Simulation summary

Q: What does optB88-vdW on rev-vdW-DF2 geometries give for an ordered monolayer of the carboxylic acid C9H18O2 (R-COOH → RCOO* + ½ H2, R = octyl) on clean W(110) (remark: this kind of calculation missed its lab check; at one density or more, a carboxylate has bent over, and binds through its carbon too)?
A: The packing density with the lowest energy per molecule among 3.54, 4.04 and 4.72 is 4.72 molecules/nm².

Task: estimate the BEEF-vdW on rev-vdW-DF2 geometries result for an ordered monolayer of the carboxylic acid C13H10O2 (R-COOH → RCOO* + H*, R = biphenyl-4-yl, H* on a surface anion) on clean anatase TiO₂(101) surface (remark: this kind of calculation missed its lab check; at one density or more, protons moved, so the layer isn't quite the equation's product).
Answer: packing density with the lowest energy per molecule among 2.58, 3.45 and 5.17 3.45 molecules/nm²

Q: What does r2SCAN+rVV10 on rev-vdW-DF2 geometries give for an ordered monolayer of the sulfonic acid C18H38O3S (R-SO3H → RSO3* + H*, R = octadecyl, H* on a surface anion) on α-Al₂O₃ (surface orientation (0001), no adsorbates) (remark: this kind of calculation missed its lab check)?
A: The packing density with the lowest energy per molecule among 2.56, 3.41 and 5.11 is 3.41 molecules/nm².

Task: estimate the rev-vdW-DF2 result for an ordered monolayer of the silanetriol C11H27NO3Si (O-H* + R-Si(OH)3 → O-Si(OH)2R* + H2O, R = 11-aminoundecyl) on low-cristobalite SiO₂(101) with single (non-geminal) silanols at an areal density of 4.9 nm⁻² (remark: this kind of calculation missed its lab check; the silanes aren't cross-linked).
Answer: energetically most favourable coverage on a per-molecule basis, of 2.45 and 4.9 2.45 molecules/nm²